Q: What does DFT (PBEsol) give for orthorhombic LuIn2Ga2N5 (Imm2)?
A: The effective mass of electrons is 0.11 m_e.

Task: estimate the vdW-DF3-opt2 result for hexagonal KAgTe (P-6m2) (remark: doubtful: the gap is so narrow that the bands may be inverted).
Answer: effective mass of electrons 0.06 m_e

Task: estimate the DFT-LDA result for Ga2Se5 (C2/m).
Answer: effective mass of electrons 0.17 m_e

Task: estimate the MS1 result for monoclinic Ca6Se3Te2S (C2/m) (remark: doubtful).
Answer: effective mass of electrons 0.41 m_e

Task: estimate the r2SCAN+D3(BJ) result for monoclinic Hg2SbPO4I2 (Pm).
Answer: effective mass of electrons 0.99 m_e

Q: What does r2SCAN meta-GGA give for rhombohedral RbLaSSe (R3m)?
A: The effective mass of electrons is 0.67 m_e.

Task: estimate the r2SCAN+rVV10 result for monoclinic TiSn2S6 (C2/m) (remark: doubtful).
Answer: effective mass of electrons 0.98 m_e

Task: estimate the PBEsol+D3 result for tetragonal InAl2GaSb4 (I-4).
Answer: effective mass of electrons 0.04 m_e

Q: What does MS2 give for Ca4TiSiO8 (Cmmm) (remark: doubtful)?
A: The effective mass of electrons is 1.19 m_e.

Q: What does DFT (PBEsol) give for tetragonal magnesium gallium selenide (MgGa2Se4) (P-42m)?
A: The effective mass of electrons is 0.15 m_e.

Q: What does DFT (PBEsol) give for monoclinic Ca3MgPSbI2 (Pm)?
A: The effective mass of electrons is 0.41 m_e.

Task: estimate the r2SCAN meta-GGA result for monoclinic LaPbSOCl (Pm).
Answer: effective mass of electrons 1.19 m_e

Q: What does HSE06 hybrid DFT give for trigonal KLiZrF6 (P312) (remark: doubtful)?
A: The effective mass of electrons is 7.38 m_e.

Task: estimate the LAK result for rhombohedral Sr2AgAs (R-3m).
Answer: effective mass of electrons 0.30 m_e

Q: What does GLLB-SC give for TiSi3C4 (Amm2) (remark: doubtful)?
A: The effective mass of electrons is 0.60 m_e.

Task: estimate the r2SCAN meta-GGA result for rhombohedral CoIr3Sb4Te4 (R3) (remark: doubtful).
Answer: effective mass of electrons 1.08 m_e